DFT results

[r²SCAN] H interstitial at the Σ3 (111)[1-10] symmetric tilt grain boundary in CsCl-type RuAl, Γ = 1/0.62 atoms/nm² (remark: not checked against measurements): segregation energy of the most favorable segregation site, with respect to an interstitial site in bulk RuAl (negative for binding) = -0.05 eV